Within HSE06 hybrid DFT, Hf$_{3}$ZrTi$_{4}$As$_{4}$ [Amm2] is found to have an E$_{f}$ of -1.05 eV/atom. SrPtSb [P$\bar{6}$m2] was studied in MS-B86bl (remark: doubtful: it includes the strain energy of another functional's geometry), where its E$_{f}$ equals -0.96 eV/atom. Within MS1, Ba$_{3}$Sr$_{3}$La$_{2}$In$_{8}$ [I4/mmm] (remark: doubtful: it includes the strain energy of another functional's geometry) is found to have an E$_{f}$ of -0.50 eV/atom. Within r2SCAN meta-GGA, FrLuSe$_{2}$ [R$\bar{3}$m] is found to have an E$_{f}$ of -1.91 eV/atom. Cs2ThI6 [Fm-3m] was studied in r2SCAN meta-GGA, where its E$_{f}$ equals -1.82 eV/atom. Within DFT-LDA, SrCu$_{2}$In$_{5}$ [C2/m] (remark: doubtful: it includes the strain energy of another functional's geometry) is found to have an E$_{f}$ of -0.21 eV/atom. Nb$_{2}$VRu$_{6}$Zn$_{3}$ [Immm] was studied in r2SCAN meta-GGA, where its E$_{f}$ equals -0.31 eV/atom. TiNiCo$_{2}$Al$_{10}$ [I4/mmm] was studied in GGA-PBEsol, where its E$_{f}$ equals -0.35 eV/atom. Within r2SCAN-L, CsAsF$_{4}$ [C2] (remark: doubtful: it includes the strain energy of another functional's geometry) is found to have an E$_{f}$ of -2.44 eV/atom. A sheet of PtOF2 [Pca21] (1 layer) was studied in GAM (remark: doubtful: it includes the strain energy of another functional's geometry), where its E$_{f}$ equals -0.79 eV/atom. VNi$_{3}$ [P6$_{3}$/mmc] was studied in r2SCAN meta-GGA, where its E$_{f}$ equals -0.20 eV/atom. high-pressure UO$_{3}$ was studied in GGA-PBEsol, where its E$_{f}$ equals -3.00 eV/atom. As measured, UO3 (hexagonal) has a formation enthalpy of -291.6 kcal/mol. HfZr$_{2}$MoC$_{4}$ [R3m] was studied in MACE-MPA-0 (machine-learned potential), where its E$_{f}$ equals -0.67 eV/atom. Within MS-B86bl, Sc$_{3}$Se$_{2}$S [Immm] (remark: doubtful: it includes the strain energy of another functional's geometry) is found to have an E$_{f}$ of -1.66 eV/atom. Within PBEsol+D3, Ga$_{2}$AlInSe$_{6}$ [Cm] (remark: doubtful: it includes the strain energy of another functional's geometry) is found to have an E$_{f}$ of -0.62 eV/atom. Within DFT-LDA, Pb4Sn4Se2TeS5 [Pm] (remark: doubtful: it includes the strain energy of another functional's geometry) is found to have an E$_{f}$ of -0.50 eV/atom. Within r2SCAN meta-GGA, In$_{4}$SiCS$_{2}$ [I$\bar{4}$2m] is found to have an E$_{f}$ of -0.13 eV/atom. Hg5SeTe4 [I-4] was studied in PET-OMat-S+D3(BJ) (machine-learned potential), where its E$_{f}$ equals -0.10 eV/atom. In$_{3}$Ga$_{2}$P$_{5}$ [Imm2] was studied in PET-MAD-S 1.6 (machine-learned potential), where its E$_{f}$ equals -0.42 eV/atom. Within N12, Ta$_{6}$W$_{5}$Ru [Immm] (remark: doubtful: it includes the strain energy of another functional's geometry) is found to have an E$_{f}$ of -0.16 eV/atom. Within GGA-PBEsol, CoSe$_{2}$ [Fd$\bar{3}$m] is found to have an E$_{f}$ of -0.31 eV/atom. As measured, CoSe2 (Pa-3) has a formation enthalpy of -105.5 kJ/mol, or -0.3645 eV/atom (298.15 K, selected mean of calorimetric and electrochemical cell values). SrScIn [P4/nmm] was studied in DFT-LDA (remark: doubtful: it includes the strain energy of another functional's geometry), where its E$_{f}$ equals -0.37 eV/atom. Within AM05, CsRb$_{2}$Na$_{15}$As$_{6}$ [P31m] is found to have an E$_{f}$ of -0.32 eV/atom. Within HSE06 hybrid DFT, Hf2TiNi [P4/mmm] (remark: doubtful: it includes the strain energy of another functional's geometry) is found to have an E$_{f}$ of -0.13 eV/atom. Dy2IrRu3Si4 [C222] was studied in r2SCAN meta-GGA (remark: doubtful: it includes the strain energy of another functional's geometry), where its E$_{f}$ equals -1.02 eV/atom. Ba3Au [Cmcm] was studied in HSE06 hybrid DFT (remark: doubtful: it includes the strain energy of another functional's geometry), where its E$_{f}$ equals -0.36 eV/atom. Sc$_{2}$AgAuAl$_{2}$ [P3] was studied in PET-OMAD-S (machine-learned potential), where its E$_{f}$ equals -0.59 eV/atom. TaHf2S4Se2 [Cm] was studied in rVV10, where its E$_{f}$ equals -1.21 eV/atom. Within vdW-DF-C09, TaSnSe4 [C2/m] (remark: doubtful: it includes the strain energy of another functional's geometry) is found to have an E$_{f}$ of -0.56 eV/atom. Cs3RbC4O4 [Amm2] was studied in GGA-PBEsol, where its E$_{f}$ equals -0.88 eV/atom. Within PET-OMat-S (machine-learned potential), Y5CN4 [R-3m] is found to have an E$_{f}$ of -1.42 eV/atom. Y$_{2}$PtTe [R$\bar{3}$m] was studied in r2SCAN meta-GGA, where its E$_{f}$ equals -1.45 eV/atom.